First-principles data

Within rev-vdW-DF2//r2SCAN+rVV10, the reaction P(SiH3)3(g) + Cl* → P(SiH3)2* + SiH3Cl(g) (exchange with a surface group; the two bonds swap partners) at a surface Ge atom next to Ge on Cl-terminated Si(001)-(2×1) (in-plane supercell area 2.36 nm²) (remark: not checked against measurements; includes a rearrangement after desorption) is found to have a desorption energy of the volatile product of -0.39 eV.
3-hexyne adsorbed on amorphous SiO2 with 4.1 OH per nm² (non-dissociative adsorption, θ = 0.69 nm⁻²) was studied in rev-vdW-DF2//r2SCAN+rVV10 (remark: the same calculation in r2SCAN+rVV10 missed its lab check; one small patch, and a learned potential made the glass; the surface is metastable, as it has a lower form), where its energy of adsorption, negative when adsorption is favorable equals -0.84 eV.